Calculated properties

Calculations on Bi migration by the vacancy mechanism in RhAl (space group Pm-3m) (on Al's site, paired with a vacancy of Al) with r2SCAN meta-GGA yield a Q_Bader(Bi), lowest-energy state of 0.49 e, a magnetic moment of Bi in the lowest-energy state of 0 μB, a defect relaxation volume in the ground state of 6.7 Å^3, a d_min(Bi-Rh) in the lowest-energy configuration of 2.62 Å and a d_min(Bi-Al) in the lowest-energy configuration of 3.06 Å.

Calculations on (111) cleavage with Bi replacing Cu atoms at the fracture plane in cubic Cu (space group Fm-3m) (Bi at the cleaved surface after relaxation, Bi areal density 9.04 nm⁻², i.e. 1 per 2 in-plane primitive cells, uncharged cell, interlayer spacing 2.06 Å at the cut) with r2SCAN meta-GGA yield a partial charge on bismuth from Bader analysis of 0.05 e, a d_min(Bi-Bi) of 2.527 Å and a vertical position of Bi with respect to the outermost host atom (positive outward) of 1.42 Å.

With r2SCAN meta-GGA, we obtain for Bi substituting for Ta in amorphous Ta₄N₅ (averaged over the different sites) (remark: a learned potential made the glass) an atoms-in-molecules (AIM) charge on Bi of 0.80 e, a Bader region volume of the Bi atom of 21.4 Å^3, a magnetic moment on Bi of 0 μB and a dNN of Bi of 2.31 Å.